## gaseous Al(N(CH3)2)2(Me-amd), 10 Pa in 100 Pa of N2, Me-amd: N,N'-dimethylacetamidinate
unimolecular rate theory on r2SCAN-D4//PBE0-D3(BJ) results
remark: the same calculation in ωB97M-V missed its lab check on main-group rates
log₁₀ of the overall single-step unimolecular decomposition rate (s⁻¹) at 400 °C: -0.7